compound; symmetry; method; result
Pt2In3; P-3m1; r²SCAN; "calculated density 12.13 g/cc; signed distance to the hull of all other phases (positive above) 14 meV/atom; E_coh per atom 4.31 eV per atom; D(EF) 0.20 per eV per atom"
trigonal La₂SbI₂; P-3m1; rev-vdW-DF2; "calculated density 5.58 g/cc; signed distance to the hull of all other phases (positive above) -27 meV/atom; D(EF) 0.41 per eV per atom"